Relaxed structures from a DFT study of Ge on Y's site next to interstitial O in Y2O3 (Ia-3); on the Y site with 6 O at a mean 2.28 Å

They can include metastable forms, forms that only their symmetry keeps from distorting, and reference structures, such as a clean host or a free molecule. Many lattices were held, and may come from another functional. Learned potentials proposed many of the starting structures, and made any amorphous part.

A supercell with the defect (1 Ge, 97 O and 63 Y atoms, net moment 1 μB), relaxed in HSE06:
161
Lattice="0 -10.6089 -10.6089 -10.6089 10.6089 0 10.6089 0 -10.6089" pbc="T T T"
O 6.801 -6.687 -20.174
O 9.584 -9.121 -19.826
O 1.502 -1.006 -19.523
Y 7.614 -5.297 -18.566
Y -2.284 -0.004 -18.558
Ge 2.607 -0.059 -18.455
Y 5.293 -2.618 -18.31
Y 0.015 2.666 -18.224
O 9.244 -6.36 -17.417
O 3.909 -4.161 -17.42
O 1.467 0.883 -17.415
O 6.348 -6.777 -17.3
O 1.023 -3.833 -17.295
O -1.039 -1.502 -17.289
O 3.507 -1.127 -17.311
O 6.792 -3.912 -16.975
O -1.433 1.379 -16.957
Y 5.31 -10.605 -15.919
Y 7.956 -7.602 -15.919
Y 5.303 -5.276 -15.928
Y 2.592 -2.985 -15.941
Y -2.663 -2.328 -15.926
Y -0.013 -0.027 -15.87
Y 2.709 2.319 -15.885
Y -0.001 5.304 -15.903
O 3.816 -6.659 -14.907
O -1.494 -3.939 -14.872
O 9.118 -3.92 -14.865
O 1.507 -1.382 -14.863
O -3.805 1.382 -14.918
O 4.236 -3.753 -14.574
O -4.25 -1.494 -14.558
O 1.378 -4.239 -14.474
O 6.329 -1.469 -14.537
O 1.04 1.478 -14.543
O -1.049 3.814 -14.533
O 3.931 -9.549 -14.426
O 6.683 -6.333 -14.443
O -1.362 -1.071 -14.436
O 3.927 1.025 -14.377
Y 5.306 -7.948 -13.593
Y -0.001 -2.668 -13.605
Y -2.313 -5.32 -13.275
Y 3.005 -5.276 -13.284
Y -2.973 0.008 -13.291
Y 7.605 -0.004 -13.259
Y -2.31 5.305 -13.259
Y 2.303 0.002 -13.24
Y -5.287 -2.673 -12.951
Y -0.003 -7.955 -12.925
Y 5.296 -2.635 -12.913
Y 0.002 2.65 -12.912
O -6.666 -1.082 -12.158
O 4.261 -6.679 -12.074
O 1.38 -6.339 -12.113
O -3.92 -4.278 -12.102
O 6.686 -4.243 -12.104
O 3.925 -1.03 -12.079
O -1.341 1.029 -12.11
O -4.134 1.487 -12.078
O 1.384 4.26 -12.093
O -1.046 -3.825 -12.003
O 1.041 -1.499 -11.986
O 6.365 1.497 -11.984
O 4.268 3.81 -11.976
O -1.044 6.795 -11.987
O 1.475 -9.218 -11.658
O -1.492 -6.693 -11.664
O 3.806 -3.893 -11.67
O -3.762 -1.401 -11.711
O -1.485 3.921 -11.652
O 6.799 -1.373 -11.644
O 1.498 1.384 -11.643
Y 0.014 -10.57 -10.613
Y 2.619 -7.594 -10.619
Y -5.295 -5.307 -10.61
Y -0.005 -5.297 -10.613
Y 5.289 -5.316 -10.616
Y -2.639 -3.01 -10.621
Y -7.891 -2.329 -10.621
Y 2.653 -2.3 -10.601
Y -5.236 -0.102 -10.629
Y -0.004 -0.001 -10.604
Y 5.307 0.005 -10.599
O -6.127 1.876 -10.569
Y -2.668 2.299 -10.609
Y 7.962 2.305 -10.601
Y 2.656 3.003 -10.604
Y -0.003 5.303 -10.613
Y -2.653 7.61 -10.61
O 1.485 -3.918 -9.563
O -1.494 -1.387 -9.561
O 3.824 1.389 -9.56
O -3.833 3.915 -9.59
O 1.484 6.71 -9.559
O -1.426 9.23 -9.559
O -6.228 -1.642 -9.404
O 0.994 -6.767 -9.223
O -4.233 -3.827 -9.227
O 4.263 -1.481 -9.222
O -1.045 1.482 -9.224
O 1.051 3.826 -9.226
O -4.261 6.8 -9.235
O -1.375 -4.258 -9.126
O 1.378 -1.044 -9.108
O -3.919 0.989 -9.104
O 6.703 1.045 -9.109
O -6.727 4.277 -9.125
O 3.931 4.273 -9.104
O -1.381 6.348 -9.12
O -7.33 1.195 -8.872
Y -0.004 -2.651 -8.298
Y -5.402 2.569 -8.342
Y 5.311 2.654 -8.301
Y -0.018 7.919 -8.286
Y 2.291 -5.306 -7.96
Y -2.309 -0.003 -7.952
Y 3.002 0.001 -7.953
Y -3.028 5.275 -7.981
Y 2.306 5.309 -7.962
Y 0.001 2.646 -7.613
Y -5.308 7.952 -7.61
O -3.98 -1.046 -6.788
O 1.381 1.042 -6.789
O -1.38 4.253 -6.811
O -6.701 6.35 -6.799
O -3.915 9.56 -6.807
O 1.036 -3.821 -6.674
O -1.062 -1.496 -6.674
O 4.263 1.491 -6.689
O -4.247 3.829 -6.737
O -6.167 1.728 -6.444
O 1.494 3.927 -6.358
O -3.829 6.676 -6.354
O 3.812 -1.38 -6.346
O -1.49 1.375 -6.346
O -9.123 3.881 -6.348
Y -2.677 -2.302 -5.301
Y 0 0 -5.297
Y -5.299 0.098 -5.332
Y 2.66 2.31 -5.306
Y -2.677 3 -5.342
Y -5.319 5.271 -5.343
Y -0.017 5.281 -5.314
Y -7.956 7.609 -5.3
O -3.81 1.375 -4.257
O 1.492 -1.378 -4.235
O -6.807 3.928 -4.223
O 1.05 1.493 -3.924
O -1.057 3.801 -3.938
O -6.347 6.78 -3.941
O -1.383 -1.044 -3.804
O -3.933 4.252 -3.836
O -9.234 6.352 -3.807
Y 0 -2.644 -2.985
Y -5.3 2.654 -2.99
Y 2.327 0.009 -2.642
Y -7.611 5.304 -2.649
O -1.364 1.027 -1.466
O -9.556 9.133 -1.323
O -6.788 6.668 -1.057
